Calculated properties

| Formula | Space group | System | Theory | Remark | Result |
|---|---|---|---|---|---|
| CoNiCu | No. 156 | at 4 GPa | DFT (LDA) | - | orbital moment of the most magnetic element 0.068 μB |
| FePd2Rh | No. 119 | - | DFT (LDA) | - | orbital moment of the most magnetic element 0.073 μB |
| MnRuRhGe | F-43m | -2% biaxial strain in the (001) plane | DFT (LDA) | - | orbital moment of the most magnetic element 0.043 μB; energy relative to the unstrained cell 10.31 meV/atom; mean in-plane stress, positive in tension -5.873 GPa |
| AlCo3 | No. 221 | -1.5% biaxial strain in the (001) plane | DFT (LDA) | - | orbital moment of the most magnetic element 0.086 μB |
| Hf5FeZn4 | No. 123 | - | DFT (LDA) | - | orbital moment of the most magnetic element 0.032 μB; Poisson's ratio (Hill average) 0.349; longitudinal speed of sound in a polycrystal 4.124 km/s; transverse speed of sound in a polycrystal 1.984 km/s; elastic Debye temperature 262.1 K |
| B2 MnPd | No. 221 | +2.4% biaxial strain in the (001) plane, other dimensions held | WC | not the ground state | orbital moment of the most magnetic element 0.014 μB; mean in-plane stress, positive in tension 6.237 GPa |
| RhCo2Ni | No. 25 | - | DFT (LDA) | - | orbital moment of the most magnetic element 0.076 μB |
| Mn3Al | No. 194 | on the lattice of Mn3Ga | r2SCAN+rVV10 | doubtful | orbital moment of the most magnetic element 0.002 μB |
| CrPd2Ag | P4/mmm | at 8 GPa | rVV10 | - | orbital moment of the most magnetic element 0.015 μB |
| Fe3Zn | R-3m | - | optPBE-vdW | - | orbital moment of the most magnetic element 0.042 μB |